First-principles data

Q: What does B3LYP-D4/C-PCM with no outer waters give for the [Fe(H₂NSO₃)(H₂O)₅]²⁺ complex in water (octahedral, sextet, ligand bound by 1 sulfuryl O; ligand, in any protonation state: sulfamate)?
A: The bond length from Fe to the ligand's sulfuryl O is 1.964 Å, the shortest Fe–Ow bond distance is 2.049 Å and the max. iron–water bond length r(Fe–Ow) is 2.056 Å.